First-principles data

Crystal, Space group, System, Theory, Remark, Result, observed
Sr2MgH6, No. 164, -, DD-PBE0, -, calculated direct band gap 4.543 eV, -
Sc5GaN6, No. 12, biaxially strained by +2% in the (001) plane, r²SCAN, -, calculated direct band gap 1.703 eV, -
3C-SiC, F-43m, -, PBE0, -, calculated direct band gap 6.553 eV, "smallest direct gap 6.0 eV (cubic, 300 K)"
Ge4SiC3, No. 25, -, r2SCANh, -, calculated direct band gap 1.267 eV, -
Cd4ZnHgSe5Te, No. 8, under uniaxial strain of -1.5% in the [001] direction, PBEsol, doubtful: the gap is so narrow that the bands may be crossed or inverted, calculated direct band gap 0.080 eV, -
carbon ditelluride, No. 60, at 1 GPa, PBEsol0, -, calculated direct band gap 1.755 eV, -
C8H6N2O2Se4, No. 2, -, EV93, -, calculated direct band gap 0.788 eV, -
Ge2SiN4, I-42d, -, HSE06, -, calculated direct band gap 4.448 eV; median optical transition energy 10.75 eV, -
CdI2-type silicon disulfide, No. 164, -, N12, -, calculated direct band gap 2.159 eV, -
MgIn2Se2Te2, No. 5, biaxially strained by -1.2% in the (001) plane, PBEsol, -, calculated direct band gap 0.932 eV, -
HgZn3S4, No. 156, "ε_biax = +2% in the (0001) plane, all other strains zero", PBEsol, -, calculated direct band gap 0.779 eV, -
N2Se3O, No. 9, -, PBEsol+D3(BJ), -, calculated direct band gap 1.677 eV, -